Computed values

According to mTASK, Al2SnSe (No. 122) (remark: doubtful) has a direction-averaged hole mass mh (harmonic mean) of 0.644 m_0.
At the MS-B86bl level, Na2ZnGeSeS3 (No. 8) shows a direction-averaged hole mass mh (harmonic mean) of 1.091 m_0.
At the r2SCAN+D3(BJ) level, BiSb3Te4Br4 (No. 8) shows a direction-averaged hole mass mh (harmonic mean) of 0.811 m_0, a frequency of the highest optical mode at Γ in the computed cell of 181.7 cm⁻¹ and an alloy formation enthalpy from the P21/m parent compounds SbTeBr and BiTeBr of -0.885 meV per atom.
At the GAM level, BaRaSe2 (No. 59) (superlattice with 2/2 periodicity) shows a direction-averaged hole mass mh (harmonic mean) of 0.523 m_0.